{"formula": "rhombohedral ferric fluoride", "sg": "#167", "xc": "spin-polarised G₀W₀@HSE06", "onset of empty d states above EC in HSE06-based G0W0 [eV]": 0.00}
{"formula": "tetragonal FeCdF4", "sg": "#88", "case": "start: HSE06", "xc": "spin-polarised G₀W₀@HSE06", "onset of empty d states above EC in HSE06-based G0W0 [eV]": 2.67}
{"formula": "α-iron sesquioxide", "xc": "spin-polarised G₀W₀@HSE06", "onset of empty d states above EC in HSE06-based G0W0 [eV]": 0.00}
{"formula": "CdNiO2", "sg": "R-3m", "case": "start: HSE06", "xc": "spin-polarised G₀W₀@HSE06", "onset of empty d states above EC in HSE06-based G0W0 [eV]": 2.28}
{"formula": "rhombohedral FeCuF6", "sg": "#148", "case": "start: HSE06", "xc": "spin-polarised G₀W₀@HSE06", "onset of empty d states above EC in HSE06-based G0W0 [eV]": 0.00}
{"formula": "rhombohedral nickel(III) fluoride", "sg": "#148", "xc": "spin-polarised G₀W₀@HSE06", "onset of empty d states above EC in HSE06-based G0W0 [eV]": 0.00}
{"formula": "rhombohedral ScNi2SbO6", "sg": "#146", "xc": "spin-polarised G₀W₀@HSE06", "onset of empty d states above EC in HSE06-based G0W0 [eV]": 0.68}